compound & space group & case & measured & theory & remark & magnetic moment [μB/atom] \\
\hline
TiRuO4 & Cmmm & (100) surface, 6.5 Å film & - & HSE & - & 0.33 \\
O$_{2}$V(B) & C2/m & (001) facet, 6.2 Å thick layer & - & r²SCAN & - & 0.33 \\
Ni & Fm-3m & (111) surface, 6.1 Å film & - & GGA-PBE & - & 0.68 \\
InMn$_{3}$ & P$\bar{6}$m2 & - & InMn3 (gamma-brass (D8_2) type, I-43m): saturation moment per atom = 0.038 μB (77 K) & r²SCAN & - & 2.49 \\
AuCrS2 & R-3m & - & - & r²SCAN & - & 0.75 \\
Cu & - & thin (111)-oriented layer, approximately 10 Å thick, with Ni on the outermost Cu sites & - & GGA-PBEsol & doubtful & 0.11 \\
Cr & - & thin (001)-oriented layer, approximately 10 Å thick, with Mn on the outermost Cr sites & - & GGA-PBEsol & doubtful & 0.80 \\
L10 NiPt & P4/mmm & - & NiPt (disordered, Fm-3m): saturation moment per atom = 0.25 μB (disordered, vibrating sample magnetometer) & GGA-PBE & - & 0.54 \\